Compound & Space group & System & Functional & Remark & Log10 of the diffusivity in m²/s (100 °C) & Log10 of the diffusivity in m²/s (400 °C) & Log10 of the diffusivity in m²/s (800 °C) & Activation energy of diffusion (Arrhenius slope at 400 °C) [eV] & Log10 of the diffusion prefactor D0 in m²/s (400 °C) \\
\hline
ZrSi2 & Cmcm & S migration by the interstitial mechanism, at rest S takes a site of Si and pushes that atom out, in the fastest direction, along [100] & r2SCAN+rVV10 + harmonic transition-state theory on rescaled r2SCAN geometries and vibrations & not checked against measurements; one saddle of the network is mostly a move of host atoms, with an assumed prefactor; most of the impurity would be trapped at vacancies, so a measured diffusivity would be lower & -21.8 & -15.2 & -12.2 & 1.09 & -7.0 \\